DFT results

compound, system, method, force pulling the fragment of 1 Al and 1 Cl back (at 14.59 fs) [eV/Å], force pulling the fragment of 1 Al and 1 Cl back (at 26.99 fs) [eV/Å], force pulling the fragment of 1 Al and 1 Cl back (at 43.02 fs) [eV/Å], force pulling the fragment of 1 Al and 1 Cl back (at 63.32 fs) [eV/Å], force pulling the fragment of 1 Al and 1 Cl back (at 86.59 fs) [eV/Å], force pulling the fragment of 1 Al and 1 Cl back (at 109.96 fs) [eV/Å]
initially clean Al(100) surface with Cl at a coverage of 6.3 × 10¹⁴ cm⁻², "recoil ejection of AlCl from the surface, kick along the outward normal to the group fragment of 1 Al and 1 Cl as a whole with ligands that it shared with its neighbours, which has 7 Al-Al and 1 Cl-Al bonds to the surface and whose Al lies 5.03 Å below the highest atom, 1.27 nm² cell at 0 K, one trajectory after a recoil of 4.885 eV", r²SCAN molecular dynamics, 1.21, 1.72, 1.94, 1.55, 0.78, 0.64